When the band of the Si-N stretch of NH bonded to Hf and Si (mixed with the motion of the slab's own bonds; one mode per cell) at the reacting site after the step N-H* + Hf(NMe2)4 → N-Hf(NMe2)3* + HNMe2 on β-Si<sub>3</sub>N<sub>4</sub>(0001) with 6.0 NH<sub>2</sub>/nm² and 6.0 NH/nm² (slab model with a cell area of 1.5 nm²) is calculated with r2SCAN+rVV10 (remark: the product may have lower forms), the mean length of the stretching bonds is 1.701 Å, the Cartesian force constant between the bond's two atoms (along the bond) is 21.3 eV/Å² and the share of the named motion in the band is 46 %.